First-principles data

| compound | symmetry | case | method | ionization energy [eV] | lab value |
|---|---|---|---|---|---|
| monoclinic SbSeCl | C2/m | ultrathin sheet, 4 layers | PBEsol+D3(BJ) | 5.95 | - |
| monoclinic Ca2RhF8 | C2/m | (001) slab, 8.5 Å film | vdW-DF2 | 6.42 | - |
| tetragonal SnS | P4/nmm | (001) slab, 23.0 Å film | DFT-LDA | 4.41 | SnS (Pnma): ionisation energy 4.71 eV (single crystal, 300 K, XPS) |
| monoclinic AlNbO4 | C2/m | (110) surface, 10.7 Å film | r2SCAN meta-GGA | 7.33 | - |